| Crystal | System | Method | Remark | Hafnium 4f binding energy minus its average over the interior of the amorphous HfO₂ lacking the defect [eV] |
|---|---|---|---|---|
| amorphous HfO2 on amorphous SiO2 | Hf atom (bonded to 5 O at 1.93 to 2.36 Å; 4.0 Å from the defect's centre; 0.7 Å into the amorphous HfO2 from the interface) at an O vacancy with added H (charge +3; 0.9 Å into the amorphous HfO2 from the interface) in a stack | HSE06 ΔSCF | atoms' shifts narrowly missed their lab check; one small model of the interface; includes a wider rearrangement of the stack; atoms move off their sites; the passivant doesn't stay bonded at the defect; the frozen core made Hf's shifts 21% too large in test molecules | 1.06 |